Relaxed structures from a DFT study of these cases:
- an N vacancy with added H near the interface of Si3N4 on the polar faces of GaN
- an N vacancy near the interface of Si3N4 on the polar faces of GaN

They can include metastable forms and reference structures, such as a clean host or a free molecule. Learned potentials proposed many of the starting structures, and made any amorphous part.

A periodic cell (Ga75H22N145Si50, charge +4), relaxed in r2SCAN:
292
Lattice="11.4786 0 0 -0.4415 11.4701 0 -0.2932 -0.2245 23.9293" pbc="T T T"
H 7.299 10.269 0.033
N 10.162 1.223 0.454
N 0.031 6.628 0.567
N 9.182 4.399 0.695
N 1.694 0.43 0.846
N 7 1.965 0.796
N 3.847 2.713 0.842
N 6.134 4.981 0.769
N 2.176 8.854 0.84
N 10.547 9.631 0.798
N 4.304 11.099 0.775
N 0.761 3.56 0.856
N 3.063 5.774 0.873
N 8.313 7.353 0.948
N 5.276 8.079 0.904
N 7.43 10.396 1.024
Ga 8.741 2.494 1.258
Ga 9.243 10.966 1.332
Ga 6.54 0.27 1.438
Ga 0.41 1.671 1.367
Ga 5.7 3.168 1.412
Ga 10.951 4.87 1.434
Ga 4.757 6.265 1.418
Ga 1.794 7.029 1.373
Ga 10.14 7.841 1.368
Ga 0.853 10.18 1.391
Ga 3.379 0.902 1.461
Ga 2.59 4.084 1.47
Ga 7.849 5.559 1.47
Ga 3.928 9.341 1.489
Ga 7.006 8.61 1.576
N 0.372 1.737 3.346
N 8.813 2.501 3.277
N 10.122 7.845 3.334
N 9.238 10.934 3.315
N 6.552 0.194 3.401
N 3.492 0.946 3.412
N 5.673 3.258 3.375
N 2.588 3.998 3.416
N 10.983 4.83 3.356
N 7.892 5.547 3.396
N 4.833 6.315 3.395
N 1.71 7.088 3.364
N 3.929 9.365 3.416
N 0.831 10.121 3.373
N 7.02 8.609 3.485
Ga 7.031 1.992 3.95
Ga 1.701 0.449 3.978
Ga 10.109 1.236 3.987
Ga 3.921 2.732 4.021
Ga 0.822 3.504 3.99
Ga 9.227 4.262 3.98
Ga 6.119 5.026 4.016
Ga 3.043 5.803 3.973
Ga -0.032 6.6 4.016
Ga 8.369 7.331 4.022
Ga 2.143 8.861 4.012
Ga 10.55 9.645 3.976
Ga 7.472 10.427 4.001
Ga 4.365 11.157 4.047
Ga 5.243 8.082 4.054
N 7.038 1.985 5.937
N 9.245 4.269 5.945
N 1.717 0.455 5.965
N 10.12 1.223 5.965
N 3.934 2.74 5.984
N 0.839 3.503 5.959
N 6.145 5.027 5.972
N 3.05 5.801 5.953
N -0.037 6.58 5.983
N 8.371 7.341 5.989
N 5.251 8.093 6.005
N 2.159 8.874 5.977
N 10.556 9.644 5.96
N 7.478 10.414 5.97
N 4.372 11.159 6.006
Ga 7.913 5.539 6.548
Ga 6.586 0.213 6.583
Ga 3.475 0.964 6.603
Ga 0.409 1.725 6.605
Ga 8.791 2.488 6.576
Ga 5.704 3.237 6.577
Ga 2.607 4.017 6.578
Ga 11.012 4.779 6.568
Ga 4.812 6.292 6.578
Ga 1.75 7.084 6.572
Ga 10.137 7.873 6.584
Ga 7.025 8.629 6.556
Ga 3.921 9.375 6.596
Ga 0.845 10.153 6.595
Ga 9.239 10.917 6.585
N 11.041 4.78 8.545
N 7.926 5.548 8.517
N 4.829 6.279 8.549
N 1.766 7.088 8.539
N 7.025 8.631 8.538
N 6.587 0.201 8.571
N 3.483 0.964 8.58
N 0.425 1.713 8.6
N 8.801 2.496 8.553
N 5.712 3.231 8.553
N 2.618 4.01 8.556
N 10.153 7.894 8.605
N 3.922 9.363 8.559
N 0.859 10.152 8.604
N 9.242 10.915 8.579
Ga 8.35 7.341 9.041
Ga 9.266 4.286 9.11
Ga 6.165 5.007 9.127
Ga 0.018 6.568 9.091
Ga 5.248 8.076 9.092
Ga 4.361 11.149 9.149
Ga 10.127 1.233 9.188
Ga 7.039 1.981 9.185
Ga 3.942 2.745 9.184
Ga 0.879 3.493 9.206
Ga 3.055 5.787 9.168
Ga 2.17 8.858 9.207
Ga 10.585 9.709 9.191
Ga 7.475 10.412 9.164
Ga 1.751 0.448 9.267
N 8.384 7.369 11.034
N 10.11 1.234 11.143
N 9.299 4.343 11.07
N 6.21 4.989 11.118
N 3.05 5.787 11.134
N 0.014 6.626 11.08
N 5.27 8.036 11.064
N 4.333 11.103 11.113
N 7.06 1.967 11.183
N 3.955 2.752 11.165
N 0.877 3.502 11.22
N 2.182 8.833 11.19
N 7.47 10.388 11.178
N 1.771 0.421 11.287
Ga 10.161 7.907 11.369
N 10.583 9.731 11.444
Ga 7.017 8.583 11.54
Ga 11.068 4.855 11.647
Ga 7.956 5.588 11.612
Ga 6.524 0.169 11.727
Ga 8.841 2.566 11.708
Ga 4.838 6.236 11.657
Ga 3.969 9.301 11.694
Ga 3.549 0.97 11.804
Ga 5.724 3.217 11.765
Ga 1.758 7.056 11.81
Ga 0.395 1.697 11.85
Ga 2.64 4.025 11.86
Ga 9.15 11.024 11.892
Ga 0.986 10.111 12.029
H 0.235 1.484 13.385
H 3.972 1.181 13.482
N 6.124 -0.041 13.559
N 9.062 3.009 13.562
N 8.408 5.865 13.555
N 5.033 6.068 13.586
N 6.907 8.211 13.572
N 11.086 5.141 13.67
N 4.103 8.746 13.748
N 5.558 3.163 13.839
N 2.9 4.234 13.761
N 1.643 7.12 13.757
H 0.097 4.258 13.906
N 9.023 0.046 13.96
H 6.924 9.151 13.975
N 1.571 9.812 13.965
H 6.514 3.384 14.133
Si 9.396 4.587 14.114
H 4.391 9.684 14.083
Si 5.327 7.561 14.244
Si 4.51 4.605 14.316
Si 8.101 7.236 14.361
Si 5.445 1.306 14.497
H 0.413 2.449 14.538
Si 2.472 8.428 14.494
H 9.319 11.038 14.524
Si 8.826 1.784 14.731
Si 6.961 11.325 14.672
Si 0.655 6.236 14.762
N 7.211 1.483 15.243
N 0.545 3.222 15.2
Si 2.167 3.721 15.202
Si 0.882 10.56 15.273
N 1.501 0.757 15.519
N 10.663 10.582 15.705
N 3.381 2.66 15.801
N 9.285 4.351 15.768
N 8.542 7.93 15.812
N 4.627 0.401 15.899
N 5.742 7.654 15.909
N 6.61 10.194 15.89
N 10.048 1.787 15.972
N 4.597 4.845 16.033
N 1.758 5.293 16.137
N -0.329 6.738 16.079
Si 10.622 3.375 16.244
N 2.845 8.002 16.159
Si -0.132 0.752 16.316
Si 3 1.112 16.307
H 9.147 5.106 16.431
Si 7.053 8.656 16.491
Si 9.879 7.575 16.936
Si 4.4 7.913 16.939
N 1.311 9.977 16.901
Si 5.256 10.87 16.934
Si 4.447 3.363 16.979
H 6.348 2.143 17.055
Si 3.332 5.453 17.088
Si 0.414 5.649 17.305
Si -0.333 10.172 17.343
N 4.269 9.551 17.536
N 5.602 2.386 17.715
N 11.082 4.124 17.682
Si 2.524 9.136 17.656
H 6.837 6.032 17.806
N 2.54 1.357 17.923
N -0.141 0.284 18.028
N 10.327 8.886 17.964
N 3.26 4.042 18.063
N 9.414 6.407 18.074
N 4.001 6.672 18.075
N 6.836 0.13 18.154
N 7.115 8.772 18.161
H 2.038 0.607 18.377
N 0.613 6.695 18.645
H 8.703 2.095 18.735
Si 7.927 5.967 18.798
Si 2.592 2.739 18.931
Si 7.361 10.382 18.904
Si 5.865 1.286 19.145
Si 10.038 3.831 19.141
N 9.626 2.161 19.154
N 8.348 4.402 19.334
Si 10.553 6.487 19.432
N 2.093 8.825 19.356
Si 10.363 0.654 19.466
N 8.973 10.649 19.508
Si 6.497 8.114 19.746
Si 10.098 9.279 19.681
Si 4.261 6.247 19.827
N 4.942 -0.067 19.918
N 3.806 2.322 20.049
N 1.256 3.012 19.991
Si 1.609 7.25 20.015
N 5.405 4.88 20.109
N 10.907 4.952 20.112
N 7.496 6.842 20.234
N 4.879 7.904 20.235
N 2.568 5.84 20.306
N 9.876 7.753 20.332
N 6.615 9.753 20.312
N 6.384 2.461 20.357
Si 7.104 4.016 20.445
N 2.126 0.32 20.497
N -0.036 9.874 20.611
Si 1.71 10.065 20.604
Si 1.114 4.633 20.664
Si 3.756 0.761 20.771
Si 4.878 3.367 20.752
Si 4.756 9.74 20.805
Si 1.111 1.578 21.089
H -0.399 10.68 21.142
N 10.981 0.904 21.164
Si 8.675 7.353 21.5
H 0.159 8.226 21.547
N 0.689 7.354 21.584
N 3.123 9.869 21.675
Si 7.235 10.097 21.928
N 8.347 0.279 22.151
N 7.353 4.295 22.169
N 8.171 8.737 22.311
N 4.072 0.949 22.443
N 4.503 3.639 22.402
N 0.761 4.823 22.354
N 9.535 6.018 22.379
N 5.508 10.15 22.391
H 7.547 0.823 22.5
Si 9.788 1.244 22.532
N 10.113 3.02 22.524
H 5.487 6.109 22.547
N 1.67 2.296 22.551
Si -0.175 6.23 22.693
Si 8.959 4.381 22.852
Si 5.778 4.718 22.955
Si 4.038 10.839 22.959
Si 3.424 2.405 23.056
Si 0.369 3.339 23.07
H 1.94 8.628 23.748
H 10.191 9.394 23.706
H 5.028 7.908 23.814
H 7.961 7.278 23.867

A periodic cell (Ga75H22N145Si50, charge +2), relaxed in r2SCAN:
292
Lattice="11.4786 0 0 -0.4415 11.4701 0 -0.2932 -0.2245 23.9293" pbc="T T T"
H 7.256 10.298 0.025
N 10.161 1.23 0.449
N 0.033 6.629 0.546
N 9.184 4.404 0.69
N 1.688 0.431 0.842
N 6.995 1.964 0.799
N 3.842 2.712 0.844
N 0.763 3.564 0.843
N 6.133 4.979 0.77
N 2.169 8.856 0.84
N 10.541 9.635 0.791
N 4.307 11.088 0.784
N 3.058 5.775 0.867
N 8.307 7.354 0.933
N 5.267 8.077 0.903
N 7.421 10.401 1.015
Ga 8.737 2.498 1.261
Ga 9.235 10.97 1.327
Ga 0.406 1.676 1.368
Ga 5.695 3.169 1.416
Ga 10.951 4.872 1.428
Ga 4.752 6.261 1.422
Ga 1.787 7.029 1.373
Ga 10.136 7.841 1.357
Ga 0.844 10.183 1.394
Ga 6.534 0.271 1.453
Ga 3.374 0.899 1.461
Ga 2.586 4.085 1.472
Ga 7.847 5.561 1.468
Ga 3.919 9.336 1.501
Ga 7 8.613 1.567
N 0.357 1.74 3.345
N 8.799 2.505 3.279
N 10.968 4.833 3.348
N 10.108 7.847 3.321
N 9.222 10.937 3.307
N 6.536 0.195 3.407
N 3.475 0.947 3.411
N 5.657 3.26 3.376
N 2.571 4.002 3.415
N 7.877 5.549 3.389
N 4.816 6.316 3.394
N 1.693 7.09 3.36
N 3.91 9.363 3.421
N 0.816 10.123 3.37
N 7.005 8.612 3.472
Ga 1.683 0.449 3.992
Ga 10.093 1.236 3.997
Ga 7.015 1.995 3.962
Ga 3.903 2.734 4.028
Ga 0.804 3.509 4.001
Ga 9.212 4.268 3.99
Ga 6.104 5.029 4.024
Ga 3.024 5.807 3.986
Ga -0.051 6.602 4.022
Ga 8.354 7.335 4.023
Ga 2.122 8.862 4.027
Ga 10.533 9.647 3.981
Ga 7.459 10.426 4.012
Ga 5.231 8.083 4.061
Ga 4.346 11.157 4.057
N 7.01 1.988 5.937
N 9.217 4.276 5.949
N 10.53 9.646 5.949
N 1.687 0.456 5.971
N 10.095 1.221 5.967
N 3.904 2.743 5.983
N 0.808 3.511 5.964
N 6.119 5.033 5.972
N 3.02 5.807 5.957
N -0.066 6.583 5.976
N 8.347 7.345 5.971
N 5.23 8.097 6.001
N 2.128 8.876 5.984
N 7.458 10.413 5.972
N 4.344 11.161 6.005
Ga 6.562 0.21 6.594
Ga 3.446 0.966 6.617
Ga 0.381 1.731 6.623
Ga 8.765 2.491 6.585
Ga 5.675 3.242 6.587
Ga 2.579 4.023 6.594
Ga 10.983 4.79 6.595
Ga 7.886 5.555 6.568
Ga 4.785 6.3 6.593
Ga 1.711 7.086 6.598
Ga 10.105 7.879 6.603
Ga 7.007 8.624 6.58
Ga 3.896 9.373 6.607
Ga 0.806 10.153 6.625
Ga 9.22 10.91 6.615
N 8.762 2.495 8.547
N 5.669 3.237 8.547
N 7.885 5.572 8.521
N 4.789 6.29 8.547
N 7.004 8.625 8.538
N 6.55 0.196 8.564
N 3.444 0.968 8.58
N 0.39 1.727 8.606
N 2.58 4.018 8.56
N 10.996 4.796 8.565
N 1.712 7.09 8.555
N 10.111 7.906 8.571
N 3.893 9.36 8.555
N 0.808 10.15 8.617
N 9.222 10.905 8.593
Ga 9.207 4.295 9.118
Ga 6.125 5.017 9.142
Ga -0.058 6.607 9.146
Ga 8.344 7.36 9.127
Ga 5.233 8.083 9.125
Ga 10.09 1.228 9.196
Ga 6.995 1.98 9.182
Ga 3.899 2.751 9.206
Ga 0.841 3.51 9.23
Ga 3.017 5.797 9.183
Ga 2.136 8.866 9.213
Ga 7.444 10.403 9.182
Ga 4.32 11.147 9.161
Ga 1.709 0.448 9.283
Ga 10.542 9.67 9.296
N 10.068 1.242 11.146
N 9.202 4.336 11.058
N 6.142 4.987 11.105
N 3.012 5.798 11.138
N -0.067 6.64 11.102
N 8.362 7.383 11.078
N 5.245 8.048 11.072
N 4.277 11.103 11.105
N 6.996 1.963 11.161
N 3.897 2.76 11.172
N 0.835 3.521 11.243
N 2.146 8.843 11.182
N 7.431 10.399 11.16
N 1.722 0.431 11.285
N 10.543 9.716 11.422
Ga 10.97 4.842 11.617
Ga 6.475 0.159 11.705
Ga 8.771 2.558 11.693
Ga 7.868 5.609 11.667
Ga 4.801 6.254 11.692
Ga 6.987 8.602 11.676
Ga 3.937 9.296 11.719
Ga 3.502 0.973 11.848
Ga 5.669 3.219 11.767
Ga 1.706 7.058 11.774
Ga 10.089 7.881 11.816
Ga 0.353 1.71 11.861
Ga 2.608 4.051 11.914
Ga 9.115 11.013 11.88
Ga 0.938 10.115 12.014
H 0.2 1.528 13.401
N 6.083 -0.032 13.533
H 3.853 1.153 13.458
N 8.941 2.965 13.557
N 10.79 5.211 13.578
N 8.118 5.792 13.607
N 5.017 6.104 13.596
N 6.956 8.293 13.58
N 1.43 7.135 13.725
N 4.061 8.698 13.737
N 5.564 3.141 13.849
N 2.943 4.291 13.794
N 9.009 0.004 13.938
H -0.008 4.557 14.035
N 1.545 9.809 13.969
H 6.535 3.364 14.093
Si 9.161 4.569 14.077
Si -0.196 6.828 14.117
Si 8.3 7.393 14.133
H 4.289 9.642 14.096
Si 5.465 7.613 14.191
Si 4.554 4.645 14.345
H 0.433 2.662 14.424
Si 5.525 1.31 14.528
Si 2.413 8.37 14.471
H 9.304 10.986 14.494
Si 6.935 11.194 14.609
Si 8.805 1.716 14.708
N 0.537 3.413 15.118
N 7.217 1.386 15.246
Si 2.176 3.887 15.251
Si 0.883 10.601 15.262
N 1.498 0.804 15.514
N 9.256 4.391 15.741
N 10.656 10.628 15.688
N 3.357 2.723 15.835
N 8.512 7.908 15.789
N 4.629 0.435 15.894
N 10.074 1.838 15.908
N 5.7 7.645 15.899
N 6.578 10.182 15.911
N -0.296 6.936 15.999
N 4.705 4.819 16.076
Si 10.614 3.446 16.16
H 0.485 7.594 16.165
N 2.79 8.033 16.161
Si -0.128 0.8 16.285
Si 3.007 1.165 16.284
H 9.045 5.132 16.396
N 1.947 5.238 16.396
Si 7.029 8.613 16.421
Si 9.761 7.645 16.944
Si 4.373 7.913 16.901
N 1.276 9.999 16.895
Si 5.263 10.869 16.917
H 6.413 2.041 17.048
Si 4.535 3.323 16.971
Si 3.459 5.377 17.2
Si 0.542 5.624 17.255
Si -0.364 10.217 17.322
N 4.249 9.564 17.521
N 11.072 4.172 17.617
Si 2.519 9.171 17.623
N 5.688 2.341 17.705
H 6.821 6.026 17.804
N 2.584 1.342 17.928
N -0.152 0.325 18.008
N 9.401 6.421 18.047
N 10.308 8.925 17.956
N 4.06 6.687 18.093
N 7.118 8.757 18.13
N 6.85 0.112 18.163
N 3.491 3.986 18.185
H 2.056 0.6 18.36
N 0.607 6.734 18.57
H 8.712 2.127 18.71
Si 7.921 5.976 18.781
Si 2.676 2.717 18.942
Si 7.374 10.359 18.876
N 9.635 2.191 19.131
Si 10.048 3.861 19.087
Si 5.904 1.269 19.151
N 8.36 4.421 19.329
N 2.095 8.84 19.338
Si 10.362 0.679 19.444
Si 10.564 6.501 19.37
N 8.98 10.666 19.506
Si 6.506 8.117 19.712
Si 10.104 9.297 19.68
Si 4.285 6.263 19.827
N 4.975 -0.08 19.942
N 1.302 3.019 19.966
Si 1.611 7.26 19.962
N 3.83 2.283 20.108
N 10.938 4.97 20.062
N 5.429 4.89 20.154
N 7.504 6.849 20.224
N 2.565 5.847 20.263
N 9.892 7.754 20.301
N 4.897 7.913 20.256
N 6.642 9.743 20.304
N 6.409 2.467 20.359
Si 7.117 4.032 20.443
N 2.142 0.311 20.506
Si 1.135 4.638 20.631
N -0.031 9.881 20.618
Si 1.719 10.059 20.601
Si 3.779 0.726 20.8
Si 4.901 3.356 20.759
Si 4.782 9.73 20.804
N 10.992 0.926 21.142
Si 1.133 1.588 21.066
H -0.385 10.703 21.131
Si 8.694 7.353 21.473
H 0.167 8.224 21.522
N 0.699 7.354 21.552
N 3.14 9.867 21.675
Si 7.261 10.087 21.914
N 8.365 0.276 22.145
N 7.365 4.3 22.173
N 0.771 4.822 22.326
N 8.209 8.737 22.3
N 4.519 3.63 22.411
N 9.55 6.015 22.355
N 5.532 10.138 22.396
H 7.564 0.811 22.506
N 4.082 0.931 22.472
Si 9.8 1.251 22.52
N 1.68 2.297 22.54
N 10.122 3.027 22.519
H 5.493 6.112 22.56
Si -0.164 6.229 22.664
Si 8.969 4.386 22.847
Si 5.786 4.718 22.954
Si 4.057 10.821 22.968
Si 3.434 2.398 23.055
Si 0.381 3.343 23.054
H 1.935 8.632 23.747
H 10.182 9.397 23.699
H 5.011 7.905 23.812
H 7.957 7.278 23.851

A periodic cell (Ga75H22N145Si50, charge +2), relaxed in r2SCAN:
292
Lattice="11.4786 0 0 -0.4415 11.4701 0 -0.2932 -0.2245 23.9293" pbc="T T T"
H 7.257 10.298 0.028
N 10.161 1.232 0.448
N 0.034 6.632 0.545
N 9.184 4.406 0.689
N 1.688 0.434 0.848
N 6.996 1.967 0.803
N 3.842 2.715 0.844
N 0.763 3.569 0.841
N 6.132 4.982 0.768
N 2.17 8.859 0.84
N 10.542 9.637 0.792
N 4.306 11.093 0.785
N 3.059 5.778 0.873
N 8.307 7.357 0.934
N 5.268 8.08 0.905
N 7.422 10.404 1.018
Ga 8.739 2.501 1.257
Ga 9.236 10.973 1.324
Ga 0.405 1.68 1.363
Ga 5.695 3.173 1.414
Ga 10.951 4.876 1.424
Ga 4.754 6.264 1.421
Ga 1.786 7.031 1.369
Ga 10.137 7.842 1.354
Ga 0.844 10.184 1.393
Ga 6.534 0.274 1.451
Ga 3.375 0.902 1.46
Ga 2.585 4.087 1.47
Ga 7.847 5.562 1.465
Ga 3.92 9.339 1.5
Ga 7.002 8.615 1.567
N 0.359 1.742 3.345
N 8.801 2.507 3.279
N 10.97 4.835 3.348
N 10.11 7.848 3.321
N 9.224 10.938 3.307
N 6.539 0.197 3.409
N 3.478 0.949 3.413
N 5.659 3.262 3.377
N 2.573 4.004 3.416
N 7.879 5.551 3.389
N 4.819 6.318 3.396
N 1.695 7.091 3.361
N 3.913 9.365 3.423
N 0.818 10.124 3.371
N 7.008 8.613 3.474
Ga 1.685 0.451 3.987
Ga 10.095 1.237 3.994
Ga 7.017 1.997 3.959
Ga 3.906 2.735 4.027
Ga 0.805 3.51 3.998
Ga 9.214 4.269 3.987
Ga 6.108 5.031 4.024
Ga 3.028 5.809 3.983
Ga -0.048 6.604 4.019
Ga 8.356 7.335 4.021
Ga 2.125 8.863 4.025
Ga 10.534 9.648 3.978
Ga 7.461 10.428 4.011
Ga 5.235 8.085 4.061
Ga 4.349 11.159 4.056
N 7.013 1.988 5.938
N 9.22 4.277 5.949
N 10.532 9.646 5.948
N 1.691 0.456 5.97
N 10.097 1.221 5.967
N 3.908 2.743 5.984
N 0.812 3.511 5.962
N 6.125 5.034 5.974
N 3.026 5.807 5.958
N -0.061 6.584 5.977
N 8.351 7.345 5.972
N 5.236 8.098 6.004
N 2.133 8.877 5.986
N 7.461 10.413 5.973
N 4.348 11.162 6.007
Ga 6.566 0.21 6.593
Ga 3.45 0.966 6.615
Ga 0.384 1.731 6.619
Ga 8.768 2.491 6.583
Ga 5.679 3.243 6.587
Ga 2.582 4.022 6.589
Ga 10.986 4.79 6.59
Ga 7.892 5.557 6.571
Ga 4.791 6.3 6.591
Ga 1.716 7.085 6.594
Ga 10.109 7.878 6.601
Ga 7.014 8.624 6.582
Ga 3.901 9.374 6.604
Ga 0.809 10.153 6.62
Ga 9.223 10.91 6.613
N 8.767 2.495 8.547
N 7.892 5.575 8.528
N 4.798 6.289 8.549
N 7.013 8.623 8.546
N 6.556 0.196 8.566
N 3.448 0.967 8.582
N 0.394 1.726 8.604
N 5.674 3.238 8.552
N 2.585 4.014 8.559
N 11.002 4.794 8.561
N 1.721 7.088 8.558
N 10.118 7.903 8.57
N 3.901 9.36 8.555
N 0.81 10.148 8.615
N 9.225 10.902 8.593
Ga 9.215 4.294 9.118
Ga 6.134 5.017 9.146
Ga -0.054 6.603 9.137
Ga 8.357 7.361 9.138
Ga 5.24 8.082 9.125
Ga 10.094 1.225 9.193
Ga 7 1.98 9.182
Ga 3.904 2.748 9.206
Ga 0.844 3.507 9.227
Ga 3.029 5.79 9.172
Ga 2.143 8.87 9.198
Ga 7.448 10.403 9.185
Ga 4.327 11.148 9.16
Ga 1.711 0.446 9.278
Ga 10.543 9.666 9.295
N 10.072 1.236 11.142
N 9.214 4.337 11.057
N 6.153 4.99 11.116
N 3.027 5.788 11.136
N -0.051 6.634 11.096
N 8.389 7.385 11.098
N 5.253 8.048 11.074
N 4.282 11.103 11.105
N 7 1.965 11.162
N 3.902 2.756 11.177
N 0.841 3.516 11.241
N 2.154 8.847 11.181
N 7.433 10.398 11.166
N 1.721 0.422 11.28
N 10.542 9.71 11.42
Ga 10.98 4.839 11.631
Ga 6.478 0.163 11.711
Ga 8.779 2.556 11.689
Ga 7.886 5.609 11.668
Ga 4.814 6.257 11.694
Ga 1.719 7.062 11.7
Ga 7 8.598 11.677
Ga 3.948 9.3 11.719
Ga 5.674 3.218 11.77
Ga 10.125 7.87 11.847
Ga 3.498 0.964 11.854
Ga 0.353 1.704 11.859
Ga 2.612 4.036 11.906
Ga 9.116 11.012 11.886
Ga 0.925 10.109 12
H 3.79 1.126 13.449
H 0.201 1.521 13.397
N 6.082 -0.014 13.541
N 8.955 2.958 13.545
N 10.811 5.208 13.579
N 8.146 5.791 13.613
N 4.995 6.122 13.606
N 6.943 8.286 13.579
N 4.065 8.725 13.747
N 2.897 4.368 13.811
N 1.537 7.014 13.753
N 9.012 0.002 13.939
N 5.544 3.151 13.856
H 2.013 6.1 13.942
H -0.005 4.543 14.045
N 1.464 9.694 13.973
H 6.512 3.39 14.101
Si 9.185 4.554 14.087
H 4.304 9.67 14.099
Si -0.248 6.838 14.225
Si 8.234 7.367 14.19
Si 5.454 7.63 14.206
H 0.43 2.649 14.436
Si 4.541 4.661 14.362
Si 2.448 8.377 14.521
H 9.305 10.982 14.5
Si 5.551 1.323 14.556
Si 6.941 11.202 14.614
Si 8.82 1.722 14.712
N 0.531 3.398 15.13
N 7.229 1.397 15.25
Si 2.159 3.88 15.282
Si 0.868 10.56 15.265
N 1.512 0.77 15.482
N 9.209 4.332 15.747
N 10.651 10.617 15.686
N 3.354 2.722 15.819
N 8.508 7.925 15.794
N 4.635 0.442 15.893
N 10.087 1.826 15.905
N 5.712 7.655 15.907
N 6.578 10.193 15.915
N -0.399 6.824 15.964
N 4.693 4.829 16.083
Si 10.607 3.442 16.182
N 2.825 8.03 16.172
Si -0.117 0.785 16.279
Si 3.004 1.159 16.271
H 9.058 5.113 16.375
N 1.94 5.264 16.37
Si 7.038 8.63 16.439
Si 9.813 7.606 16.9
Si 4.395 7.922 16.926
N 1.285 10.001 16.896
Si 5.263 10.875 16.928
Si 4.52 3.332 16.974
H 6.416 2.069 17.064
Si 0.492 5.747 17.15
Si 3.434 5.391 17.204
Si -0.363 10.197 17.32
N 4.25 9.573 17.53
N 11.076 4.213 17.602
Si 2.515 9.164 17.628
N 5.674 2.352 17.708
H 6.812 6.037 17.816
N 2.571 1.351 17.911
N 10.292 8.917 17.943
N -0.143 0.316 17.999
N 9.391 6.433 18.052
N 4.061 6.69 18.101
N 7.105 8.771 18.14
N 6.845 0.124 18.168
N 3.465 3.99 18.175
H 2.053 0.602 18.345
N 0.598 6.758 18.56
H 8.713 2.142 18.724
Si 7.922 5.984 18.783
Si 2.662 2.719 18.939
Si 7.371 10.371 18.884
N 9.653 2.205 19.107
Si 10.061 3.883 19.058
Si 5.892 1.276 19.156
N 8.358 4.424 19.327
N 2.104 8.844 19.34
Si 10.366 0.686 19.429
Si 10.562 6.511 19.359
N 8.979 10.676 19.498
Si 6.506 8.123 19.721
Si 10.099 9.295 19.659
Si 4.279 6.269 19.835
N 4.97 -0.078 19.946
Si 1.599 7.263 19.943
N 1.298 3.021 19.969
N 3.833 2.283 20.093
N 10.935 4.981 20.06
N 5.422 4.894 20.154
N 7.5 6.853 20.231
N 2.558 5.853 20.257
N 9.89 7.761 20.304
N 4.895 7.92 20.262
N 6.64 9.751 20.311
N 6.407 2.472 20.36
Si 7.118 4.037 20.439
N 2.139 0.317 20.503
Si 1.126 4.647 20.619
N -0.033 9.886 20.597
Si 1.716 10.061 20.596
Si 3.774 0.73 20.799
Si 4.897 3.36 20.756
Si 4.777 9.733 20.808
N 10.988 0.93 21.137
Si 1.128 1.592 21.065
H -0.391 10.703 21.112
N 0.698 7.361 21.549
Si 8.693 7.36 21.472
H 0.159 8.227 21.514
N 3.135 9.874 21.679
Si 7.259 10.091 21.919
N 8.362 0.281 22.147
N 7.362 4.303 22.172
N 0.771 4.826 22.321
N 8.204 8.74 22.309
N 4.514 3.632 22.409
N 9.547 6.02 22.358
N 5.528 10.142 22.401
H 7.562 0.818 22.504
N 4.078 0.937 22.471
Si 9.8 1.255 22.512
N 1.676 2.298 22.541
N 10.121 3.03 22.52
H 5.488 6.115 22.562
Si -0.164 6.234 22.655
Si 8.968 4.391 22.843
Si 5.784 4.72 22.95
Si 0.38 3.349 23.05
Si 4.052 10.826 22.967
Si 3.429 2.402 23.055
H 1.936 8.635 23.748
H 10.182 9.399 23.7
H 5.014 7.91 23.814
H 7.958 7.283 23.852
